crystal; space group; measured; method; result
Hf4AgGaN2; P-6m2, #187; -; PET-MAD-S 1.6 (machine-learned potential); "elastic modulus C44 50.37 GPa; Voigt-Reuss-Hill Poisson ratio ν_VRH 0.299; aggregate compressional wave velocity V_P 4.424 km s⁻¹; transverse acoustic velocity v_T in polycrystalline form 2.370 km s⁻¹; elastic-constant Debye temperature T_D 314.4 K"
BaMgPd2In2; P-3m1, #164; -; PET-OMAD-S (machine-learned potential); "elastic modulus C44 20.28 GPa; Voigt-Reuss-Hill Poisson ratio ν_VRH 0.343; aggregate compressional wave velocity V_P 3.332 km s⁻¹; transverse acoustic velocity v_T in polycrystalline form 1.630 km s⁻¹; elastic-constant Debye temperature T_D 188.7 K"
Sn5Ge4Si; R3m, #160; -; MACE-MPA-0 (machine-learned potential); "elastic modulus C44 15.13 GPa; Voigt-Reuss-Hill Poisson ratio ν_VRH 0.350; empirically predicted hardness H_V 2.573 GPa; aggregate compressional wave velocity V_P 3.756 km s⁻¹; transverse acoustic velocity v_T in polycrystalline form 1.802 km s⁻¹; elastic-constant Debye temperature T_D 196.7 K"
CaZnAsI; R-3m; -; PET-OMat-S+D3(BJ) (machine-learned potential); "elastic modulus C44 12.30 GPa; Voigt-Reuss-Hill Poisson ratio ν_VRH 0.251"
Cd3Hg2Te5; R3m, #160; -; Stillinger-Weber (force field); "elastic modulus C44 15.81 GPa; Voigt-Reuss-Hill Poisson ratio ν_VRH 0.318; aggregate compressional wave velocity V_P 3.125 km s⁻¹; transverse acoustic velocity v_T in polycrystalline form 1.613 km s⁻¹; elastic-constant Debye temperature T_D 166.2 K"
Ti2TaRe3; P3m1; -; MACE-MPA-0 (machine-learned potential); "elastic modulus C44 95.55 GPa; Voigt-Reuss-Hill Poisson ratio ν_VRH 0.349; aggregate compressional wave velocity V_P 5.121 km s⁻¹; transverse acoustic velocity v_T in polycrystalline form 2.469 km s⁻¹; elastic-constant Debye temperature T_D 330.3 K"
LuHfSbO6; P312, #149; -; SevenNet-0+D3(BJ) (machine-learned potential); "elastic modulus C44 82.24 GPa; Voigt-Reuss-Hill Poisson ratio ν_VRH 0.295; aggregate compressional wave velocity V_P 5.445 km s⁻¹; transverse acoustic velocity v_T in polycrystalline form 2.935 km s⁻¹; elastic-constant Debye temperature T_D 417.3 K"
PtNiAl2; Fm-3m, #225; -; PBEsol; "elastic modulus C44 102.0 GPa; direction-averaged Drude plasma frequency 7.280 eV; direction-averaged ρλ 7.920 10⁻¹⁶ Ω m²; Voigt-Reuss-Hill Poisson ratio ν_VRH 0.382"
NaBeAs; P4/nmm, #129; -; PET-OMat-S+D3(BJ) (machine-learned potential); "elastic modulus C44 31.30 GPa; Voigt-Reuss-Hill Poisson ratio ν_VRH 0.224; aggregate compressional wave velocity V_P 5.203 km s⁻¹; transverse acoustic velocity v_T in polycrystalline form 3.104 km s⁻¹; elastic-constant Debye temperature T_D 401.9 K"
SrMgCu2; R3m, #160; -; SevenNet-l3i5 (machine-learned potential); "elastic modulus C44 9.98 GPa; Voigt-Reuss-Hill Poisson ratio ν_VRH 0.318; aggregate compressional wave velocity V_P 3.567 km s⁻¹; transverse acoustic velocity v_T in polycrystalline form 1.843 km s⁻¹; elastic-constant Debye temperature T_D 215.3 K"
Be2HgZnTe4; P3m1, #156; -; SevenNet-0 (machine-learned potential); "elastic modulus C44 11.50 GPa; Voigt-Reuss-Hill Poisson ratio ν_VRH 0.363; aggregate compressional wave velocity V_P 3.288 km s⁻¹; transverse acoustic velocity v_T in polycrystalline form 1.524 km s⁻¹; elastic-constant Debye temperature T_D 169.4 K"
MnCoNiAl; F-43m, #216; -; HSE06; "elastic modulus C44 126.2 GPa; largest local magnetic moment (spin contribution) 3.796 μ_B; Voigt-Reuss-Hill Poisson ratio ν_VRH 0.213; aggregate compressional wave velocity V_P 6.203 km s⁻¹; transverse acoustic velocity v_T in polycrystalline form 3.747 km s⁻¹; elastic-constant Debye temperature T_D 536.9 K"
BaPd2Sn; R-3m, #166; -; MACE-MPA-0 (machine-learned potential); "elastic modulus C44 12.95 GPa; Voigt-Reuss-Hill Poisson ratio ν_VRH 0.287; aggregate compressional wave velocity V_P 3.162 km s⁻¹; transverse acoustic velocity v_T in polycrystalline form 1.727 km s⁻¹; elastic-constant Debye temperature T_D 191.6 K"
Au2InAl3; P-4m2, #115; -; MACE-MPA-0 (machine-learned potential); "elastic modulus C44 33.23 GPa; Voigt-Reuss-Hill Poisson ratio ν_VRH 0.342; aggregate compressional wave velocity V_P 3.918 km s⁻¹; transverse acoustic velocity v_T in polycrystalline form 1.922 km s⁻¹; elastic-constant Debye temperature T_D 236.5 K"
YAg2Ga2; I4/mmm, #139; -; PET-MAD-S 1.6 (machine-learned potential); "elastic modulus C44 43.15 GPa; Voigt-Reuss-Hill Poisson ratio ν_VRH 0.368; aggregate compressional wave velocity V_P 4.060 km s⁻¹; transverse acoustic velocity v_T in polycrystalline form 1.855 km s⁻¹; elastic-constant Debye temperature T_D 231.9 K"
RbKCl2; Fm-3m, #225; K0.5Rb0.5Cl (alloy, rock salt, Fm-3m): Poisson's ratio 0.288 (300 K, Hill average from single-crystal constants, resonance), longitudinal speed of sound 3.393 km/s (300 K, Hill average from single-crystal constants, resonance), transverse speed of sound 1.851 km/s (300 K, Hill average from single-crystal constants, resonance), Debye temperature 191 K (300 K, from elastic constants, Hill average from single-crystal constants, resonance); SOGGA; "elastic modulus C44 7.29 GPa; Voigt-Reuss-Hill Poisson ratio ν_VRH 0.274; aggregate compressional wave velocity V_P 3.489 km s⁻¹; transverse acoustic velocity v_T in polycrystalline form 1.948 km s⁻¹; elastic-constant Debye temperature T_D 213.3 K"